Computed values

Compound; Space group; Theory; Result
PbAuY; F-43m, cubic; DFT (r2SCAN); "real part of the dielectric constant at a wavelength of 633 nm 10; optical dielectric constant (imaginary part, 633 nm) 32"
InAuPt2; P4/mmm, tetragonal; DFT (r2SCAN); "indium electric field gradient (Vzz) -3.50 ×10²¹ V/m²; EFG asymmetry parameter η at the In site 0.00; modulus of the indium nuclear quadrupole coupling e²Qq/h 65.3 MHz; highest-frequency In NQR line 10.9 MHz"
C22H18O6; C2, monoclinic; r2SCAN+rVV10; formation energy from the elements -0.22 eV per atom
Ga4Ti2Y; I4/mmm, tetragonal; DFT (r2SCAN); "Ga 4p orbital occupancy per atom 2.3; band center ε_4p − EF of occupied Ga states -3.03 eV"